Simulation summary

Compound & Symmetry & Functional & Result \\
\hline
Fe1 Pb3 Zr5 & P63/mcm, no. 193 & DFT (r2SCAN) & Zr 4d projected DOS at the Fermi level (states/eV per Zr atom) 0.90; Fe 3d projected DOS at the Fermi level (states/eV per Fe atom) 0.39; Pb 6s projected DOS at the Fermi level (states/eV per Pb atom) 0.007; Pb 6p projected DOS at the Fermi level (states/eV per Pb atom) 0.12 \\
HfZr5In4 & P4/mmm & DFT (r2SCAN) & Hf 5d projected DOS at the Fermi level (states/eV per Hf atom) 0.51; Zr 4d projected DOS at the Fermi level (states/eV per Zr atom) 0.97; In 5s projected DOS at the Fermi level (states/eV per In atom) 0.023; In 5p projected DOS at the Fermi level (states/eV per In atom) 0.24 \\